Calculated properties

Within PBEsol+DMFT, hexagonal InTi$_{4}$C$_{2}$O [P$\bar{6}$m2] is found to have a largest persistent d-electron local moment in the paramagnet of 0.091 Bohr magnetons, a largest equal-time local magnetic moment of any d shell of 1.564 Bohr magnetons and a quasi-particle mass in units of the bare band mass of 1.154. Within PBEsol+DMFT, orthorhombic Ga$_{3}$Co$_{4}$Ti [Pmmm] is found to have a largest persistent d-electron local moment in the paramagnet of 0.268 Bohr magnetons, a largest equal-time local magnetic moment of any d shell of 1.588 Bohr magnetons and a quasi-particle mass in units of the bare band mass of 1.442.